First-principles data

Boltzmann transport with scattering in proportion to the density of states (r2SCAN's bands fitted to HSE06's, with spin-orbit coupling) run on bismuth tin telluride Bi2SnTe4 in R-3m, no. 166, temperature: 600, bands: hse06 finished: thermopower of the undoped material at 600 K with DOS-proportional scattering = -9 uV/K